Calculated properties

Task: estimate the DFT-PBE result for VAl3O6 (R3) (-1% biaxial strain in the (0001) plane).
Answer: magnetic moment 0.20 μB per atom

Q: What does DFT-PBE give for zinc-blende InN (+2% biaxial strain in the (111) plane)?
A: The lowest optical phonon at the zone centre (negative if imaginary) is 412.8 cm⁻¹.

Task: estimate the DFT-PBEsol result for BaSb2 (P6/mmm).
Answer: bulk modulus 38 GPa

Task: estimate the GLLB-SC result for ordered Ge$_{0.75}$Si$_{0.25}$O$_{2}$ (P2/m, monoclinic) (at 10 GPa).
Answer: electron effective mass 0.36 electron masses

Task: estimate the DFT (r2SCAN) result for TaWSe3Te (P3m1) (+2% uniaxial strain along [1-100]).
Answer: computed band gap 0.00 eV

Task: estimate the DFT-PBEsol result for a free-standing 2D crystal of Co$_{2}$AsI.
Answer: mean distance to the nearest neighbour 2.316 Å, height between the outermost atoms 2.897 Å, lattice constant a 3.733 Å and mean distance from the Co site to its 8 nearest neighbours 2.503 Å

Task: estimate the MACE-MPA-0 (machine-learned potential) result for PbMoS$_{4}$ (Cmmm, orthorhombic) (remark: without LO-TO splitting).
Answer: highest zone-center phonon 329 cm⁻¹

Q: What does MACE-MPA-0 (machine-learned potential) give for MnZnTe$_{2}$ (R-3m, rhombohedral)?
A: The volume is 24.2 Å³ per atom.

Q: What does DFT (r2SCAN) give for Mg2Cd3ZnTe6 (C222) (+1% uniaxial strain along [100])?
A: The longest distance from Te to its first shell of neighbours is 2.846 Å and the mean transverse strain is -0.387 %.

Task: estimate the DFT-PBEsol result for LiCaAlF6 (P312).
Answer: density 2.992 g/cm³ and mean distance to the nearest neighbour 1.888 Å
As measured, LiCaAlF6 (trigonal, P-31c) has a density of 2.99 g/cm³ (300 K).

Task: estimate the DFT (r2SCAN) result for AgCoTi2F11 (C2/m).
Answer: largest spin moment on one atom 2.790 μB

Q: What does r2SCAN+rVV10 give for PbZnS2 (P3m1)?
A: The hole mass (harmonic mean over directions) is 0.575 m_e.

Q: What does PET-OMAD-S (machine-learned potential) give for AuZn3 (Pm-3m) (on the lattice of AuCu3)?
A: The bulk modulus is 218 GPa.

Task: estimate the DFT-PBE result for HfPtS$_{4}$ (P2/m, monoclinic) (-2.4% biaxial strain in the (100) plane).
Answer: computed smallest direct gap 0.829 eV

Q: What does DFT-PBEsol give for Ni$_{2}$Cu$_{5}$ (C2/m, monoclinic) (+3.6% biaxial strain in the (001) plane, other dimensions held)?
A: The mean in-plane stress, positive in tension is 12.23 GPa.

Task: estimate the SevenNet-0 (machine-learned potential) result for HfRhGe (P-62m, hexagonal) (-2% biaxial strain in the (0001) plane).
Answer: energy relative to the unstrained cell 5.973 meV/atom and mean in-plane stress, positive in tension -2.963 GPa

Task: estimate the r2SCAN+rVV10 result for Fe$_{2}$CoNi (P4/mmm, tetragonal) (-2.25% uniaxial strain along [100]).
Answer: computed band gap 0.00 eV

Q: What does MACE-MPA-0 (machine-learned potential) give for PbTiO2Se (P4/mmm)?
A: The elastic constant C44 is 22.64 GPa, the Poisson's ratio (Hill average) is 0.283, the longitudinal speed of sound in a polycrystal is 4.774 km/s, the transverse speed of sound in a polycrystal is 2.627 km/s and the elastic Debye temperature is 341.1 K.

Q: What does rev-vdW-DF2 give for Hg2SeTe (C2/m) (on the lattice of Pb2SeTe)?
A: The mean distance to the nearest neighbour is 2.760 Å and the mean distance from the Hg site to its 5 nearest neighbours is 3.203 Å.

Task: estimate the DFT-PBE result for Ba$_{2}$BiTaO$_{6}$ (Pmm2, orthorhombic).
Answer: volume 18.3 Å³ per atom

Q: What does DFT-PBEsol give for NbNi9Al2 (P4/mmm) (+0.75% uniaxial strain along [100]) (remark: doubtful)?
A: The density of states within about 0.4 eV of the Fermi level is 0.501 states/eV per atom.

Q: What does SCAN give for GaBP$_{2}$ (P-4m2, tetragonal) (at 5 GPa)?
A: The volume is 15.0 Å³ per atom.

Task: estimate the DFT (r2SCAN) result for MoNbSi2 (R-3m) (on the lattice of TaNbSi2).
Answer: density of states within about 0.2 eV of the Fermi level 0.872 states/eV per atom and mean Fermi velocity 3.922 10⁵ m/s

Task: estimate the HSE06@PBE result for Li$_{2}$BiAsF$_{12}$ (P-1, triclinic).
Answer: computed smallest direct gap 4.918 eV